First-principles data

We ran LDA on fcc Rh and found that its total density of states (TDOS) at E_F is 1.225 states/eV per atom, its average band velocity magnitude at E_F is 6.435 10⁵ m/s, its G_H is 182.3 GPa, its Young's modulus (Voigt–Reuss–Hill average) is 458.0 GPa, its second-order elastic constant C11 is 496.8 GPa and its second-order elastic constant C12 is 221.5 GPa. Experiment gives it a shear modulus of 150 GPa (fcc), a Young's modulus of 380 GPa (fcc, 298 K, annealed), a C11 of 413 GPa (fcc, 300 K) and a C12 of 194 GPa (fcc, 300 K). We ran LDA on Y6GaC2Pb (P4/mmm) and found that its total density of states (TDOS) at E_F is 0.319 states/eV per atom. When Ir2TlGe2 (P-3m1) is calculated with GGA-PBEsol, the total density of states (TDOS) at E_F is 0.247 states/eV per atom. We ran GGA-PBEsol on Fe3NiN (Pm-3m) (remark: doubtful) and found that its total density of states (TDOS) at E_F is 0.978 states/eV per atom and its spin polarization P close to the Fermi level is -49.32 %.